First-principles data

a Si vacancy with added 4 H near the interface of pseudomorphic Si0.75Ge0.25 on Si(001), 3.4 Å into the Si0.75Ge0.25 from interface 1 / HISS (remark: one site in one model; shallow levels aren't counted) / charge state with the lowest formation energy at every Fermi level in the Si0.75Ge0.25 gap: 0.00 e
Si dangling bond (backed by three Si) with N in place of the Si near the interface of SiO2 on Si0.75Ge0.25(001) strained to Si, at a depth of 0.8 Å in the Si0.75Ge0.25 from interface 2 / HISS (remark: one site in one model; shallow levels aren't counted) / charge state with the lowest formation energy at every Fermi level in the Si0.75Ge0.25 gap: 0.00 e
a regular Si atom (as a self-trapping site) near the interface of HfO2/SiO2 on Si0.75Ge0.25(001) strained to Si, 2.4 Å into the amorphous SiO2 from interface 1, the upper (001) face of Si0.75Ge0.25 against SiO2, at a site bonded to 4 O / HISS (remark: one site in one model; shallow levels aren't counted) / charge state with the lowest formation energy at every Fermi level in the Si0.75Ge0.25 gap: 0.00 e